First-principles data

| compound | space group | system | functional | remark | substitution energy [eV] |
|---|---|---|---|---|---|
| Ca2In8Sn | Cmmm, No. 65 | Sc_Ca center, 1 in every 6 substituted | LDA | doubtful: it includes the strain energy of another functional's geometry | 0.21 |
| H6AlO4I | C2/c, No. 15 | Se_I center, 1 in every 4 substituted | r²SCAN | - | 2.33 |